Within RPBE on rescaled rev-vdW-DF2 geometries, subsurface interstitial O under the Ti(0001) surface (1.9 O atoms/nm², most stable site up to 2.15 Å deep) (remark: the same calculation in rev-vdW-DF2 missed its lab check on pure metals; magnetic, but relaxed without spin) is found to have an O absorption energy relative to H2O(g) − H2(g) (negative if exothermic) of -2.21 eV and an energy difference ΔE with respect to O at the surface adsorption site of 1.08 eV.

interstitial Cl in the Ta(110) subsurface (1.6 Cl atoms/nm², most stable site 2.15 to 4.3 Å deep) was studied in rev-vdW-DF2 (remark: this method missed its lab check on pure metals), where its Cl absorption energy relative to gas-phase HCl − ½ H2 (negative = exothermic) equals 2.55 eV and its energy difference ΔE with respect to Cl at the surface adsorption site equals 5.07 eV.

subsurface B_i in PtSi(011) (Si termination) (axes b < a < c, 1.3 B atoms/nm², most stable site 2.37 to 4.73 Å deep) was studied in BEEF-vdW on rescaled rev-vdW-DF2 geometries (remark: the same calculation in rev-vdW-DF2 missed its lab check on pure metals; a host atom moved far off its site), where its absorption energy of B relative to BH3(g) − 3/2 H2(g) (negative = exothermic) equals 1.24 eV.

Within RPBE on rescaled rev-vdW-DF2 geometries, interstitial nitrogen just below the Co/Si-terminated (100) surface of CoSi (1.3 N atoms/nm², most stable site 2.15 to 4.3 Å deep) (remark: the same calculation in rev-vdW-DF2 missed its lab check on pure metals; the clean slab may be magnetic) is found to have an absorption energy of N relative to NH3(g) − 3/2 H2(g) (negative = exothermic) of 3.54 eV.

Within BEEF-vdW on rescaled rev-vdW-DF2 geometries, interstitial S in the Nb(110) subsurface (1.6 S atoms/nm², most stable site up to 2.15 Å deep) (remark: the same calculation in rev-vdW-DF2 missed its lab check on pure metals; a host atom moved far off its site) is found to have a S absorption energy relative to H2S(g) − H2(g) (negative if exothermic) of -0.58 eV and an energy difference ΔE with respect to S at the surface adsorption site of 2.63 eV.

subsurface H_i in NiAl(100) (Al termination) (1.5 H atoms/nm², most stable site 2.15 to 4.3 Å deep) was studied in RPBE on rescaled rev-vdW-DF2 geometries (remark: the same calculation in rev-vdW-DF2 missed its lab check on pure metals; the clean slab may be magnetic), where its absorption energy per H atom with respect to H2 gas (negative when exothermic) equals 0.88 eV.